Computed values

formula & space group & functional & result \\
\hline
K₃NpSb₂Te₆ & C2/m & HSE06 & theoretical lowest direct bandgap 2.00 eV \\
Co₂(SeO₃)Cl₂ & P2₁/m & r2SCAN+U+rVV10 shifted to the HSE06 gap & refractive index at 9° from [001] at a wavelength of 589 nm 1.95; refractive index along the b axis at 589 nm 1.96; 589 nm index of refraction with vibration direction approximately normal to (100) 2.06 \\
La5Pb3As & P63/mcm & r2SCAN & fraction of incident sunlight absorbed by an opaque specimen 54 %; fraction of daylight transmitted by a 10-nm-thick film 27 %; hyperbolic spectral bandwidth Δ(ħω) 0.00 eV; mean interband ε″ (800–2500 nm) 23 \\
Zr2NiSn & P21/m & r2SCAN & CIELAB lightness L* 72; CIELAB a* (+ red, − green) 1; CIELAB b* -1; metric chroma C*ab 2 \\
Ni₃Mn₂Sb(PO₄)₆ & P1 & r2SCAN+U & abs(m_spin) on Mn (SOC) 3.62 μB; net spin magnetic moment including spin–orbit interaction 13.00 μB per formula unit \\
Pd₂Cu₂Zn₃ & C2/m & r2SCAN & ε2 at 0.5 eV excluding the intraband (Drude) term 39; ε2 at 0.75 eV excluding the intraband (Drude) term 15; ε2 at 1 eV excluding the intraband (Drude) term 14; ε2 at 1.25 eV excluding the intraband (Drude) term 14; ε2 at 1.5 eV excluding the intraband (Drude) term 12; ε2 at 2 eV excluding the intraband (Drude) term 9.1 \\
K2PuTiTe4 & P2/m & r2SCAN+rVV10 & formation enthalpy -1.22 eV/atom \\
Co₃Ga₂Al & P4/mmm & r2SCAN & mean atomic volume 11.5 Å3/atom \\
La₆Pt₅Au & C2/m & r2SCAN & wavelength of the dip in R(λ) 480 nm; reflectivity at the dip 9 % \\
RhGa₂Al₆ & P6̄2m & r2SCAN & Rh 4d orbital occupancy per atom 8.5; occupied Rh 4d band centre relative to EF -3.60 eV; Ga 4s orbital occupancy per atom 1.0; occupied Ga 4s band centre relative to EF -6.62 eV; Ga 4p orbital occupancy per atom 2.4; occupied Ga 4p band centre relative to EF -3.66 eV \\
Bi₂Cu₂O₂TeSe & P4mm & r2SCAN & energy spacing of the two uppermost valence bands 0.44 eV \\
Ho3ReB7 & Cmcm & r2SCAN & Vzz(Re) -4.59 ×10²¹ V/m²; (Vxx − Vyy)/Vzz at the Re site 0.12; abs(CQ) for Re 215 MHz; max. NQR freq. (Re) 64.4 MHz \\